Computed values

Compound, Symmetry, Functional, Mean atomic volume [A^3/atom]
cobalt sulfide Co₅S₈, #216, r2SCAN, 16
rubidium zinc gallium arsenide RbZnGaAs₂, #119, r2SCAN, 25